First-principles data

Within PW6B95-D3(BJ)//ωB97X-D3(BJ), the gas-phase ligand exchange Cu(dmap)2 + Al(CH3)3 → Cu(dmap)(CH3) + Al(dmap)(CH3)2 (dmap: 1-dimethylamino-2-propoxide) (remark: not checked against measurements; the saddle lies below the separated products) is found to have a Δ‡H at 298 K (doublet PES, referenced to separated reactants) of -75.7 kJ mol⁻¹.
The reaction O-H* + SiH2Cl2 → O-SiH2Cl* + HCl (first ligand exchange) on chlorinated α-Al2O3 (0001) surface with 5.1 terminal Cl and 5.1 bridging OH per nm² (1.37 nm² cell) was studied in transition-state theory on HSE06-D3(BJ)//r2SCAN+rVV10 (remark: r2SCAN+rVV10 missed its lab check on barriers), where its common logarithm of the rate coefficient in s⁻¹ for reaction from the adsorbed state at T = 300 °C equals -6.5 and its common logarithm of the rate coefficient in s⁻¹ for reaction from the adsorbed state at T = 400 °C equals -3.9.